First-principles data

transition-state theory on HSE06-D3(BJ)//r2SCAN+rVV10 with a ωB97M-V cluster correction run on α-cristobalite SiO2(101) with 4.9 NH2 per nm², reaction N-H* + ZrCp(NMe2)3 → N-Zr(C5H5)(NMe2)2* + HNMe2 (first ligand exchange), 1.63 nm² cell (remark: r2SCAN+rVV10 missed its lab check on barriers; the surface is metastable, as it has a lower form) finished: log10 of the first-order rate constant in s⁻¹ for barrier crossing from the adsorbed state at 100 °C = 6.7, log10 of the first-order rate constant in s⁻¹ for barrier crossing from the adsorbed state at 200 °C = 7.9, log10 of the first-order rate constant in s⁻¹ for barrier crossing from the adsorbed state at 300 °C = 8.6, log10 of the first-order rate constant in s⁻¹ for barrier crossing from the adsorbed state at 400 °C = 9.2